Simulation summary

PBE gives ScGaN2 (P4/mmm) an arithmetic mean of the Voigt and Reuss shear moduli of 130.5 GPa, a polycrystalline Young's modulus (Hill) of 318.9 GPa, an elastic modulus C11 of 399.0 GPa, an elastic modulus C12 of 54.55 GPa, an elastic modulus C13 of 125.6 GPa and an elastic modulus C33 of 308.0 GPa. MACE-MPA-0 (machine-learned potential) gives HfTi2Si3O12 (P1, #1) an arithmetic mean of the Voigt and Reuss shear moduli of 19.33 GPa, a polycrystalline Young's modulus (Hill) of 45.64 GPa, a highest Gamma-point phonon wavenumber of the calculated cell of 1052 cm^-1, a ΔH_mix relative to TiSiO4 (P2) and HfSiO4 (P2) of 3.182 meV per atom, a polycrystalline Poisson's ratio ν (Hill average) of 0.180 and a vL (polycrystal) of 4.071 km/s. EAM (force field) gives TiMoAl4 (P2/m) (remark: doubtful: it relaxed to a cell whose proportions differ from the given one's by over 8%) an arithmetic mean of the Voigt and Reuss shear moduli of 18.63 GPa and a polycrystalline Young's modulus (Hill) of 49.98 GPa. SevenNet-l3i5 (machine-learned potential) predicts that Sn3Ge2Si (P3m1, #156) has an arithmetic mean of the Voigt and Reuss shear moduli of 16.46 GPa, a polycrystalline Young's modulus (Hill) of 44.91 GPa, an elastic modulus C11 of 75.54 GPa, an elastic modulus C12 of 41.54 GPa, an elastic modulus C13 of 43.99 GPa and an elastic modulus C33 of 87.41 GPa. PET-OMAD-S (machine-learned potential) gives In3GaAl2P6 (P1) an arithmetic mean of the Voigt and Reuss shear moduli of 34.46 GPa, a polycrystalline Young's modulus (Hill) of 89.30 GPa, a highest Gamma-point phonon wavenumber of the calculated cell of 424.1 cm^-1 and a ΔH_mix relative to Ga2AlP3 (Imm2) and In2AlP3 (Imm2) of 5.455 meV per atom. PET-MAD-S 1.6 (machine-learned potential) gives In3Al2AsSb4 (Cm, #8) an arithmetic mean of the Voigt and Reuss shear moduli of 23.89 GPa and a polycrystalline Young's modulus (Hill) of 61.48 GPa. PET-OMAD-S (machine-learned potential) gives Ga4As3P (P-43m, #215) an arithmetic mean of the Voigt and Reuss shear moduli of 38.82 GPa, a polycrystalline Young's modulus (Hill) of 97.61 GPa, a highest Gamma-point phonon wavenumber of the calculated cell of 332.3 cm^-1, a ΔH_mix relative to GaAs (F-43m) and GaP (F-43m) of 4.364 meV per atom, a polycrystalline Poisson's ratio ν (Hill average) of 0.257 and a hardness (Vickers, empirical estimate) of 5.862 GPa. PET-OMat-S+D3(BJ) (machine-learned potential) predicts that GaAlB2N4 (Cm, #8) has an arithmetic mean of the Voigt and Reuss shear moduli of 162.4 GPa and a polycrystalline Young's modulus (Hill) of 400.5 GPa.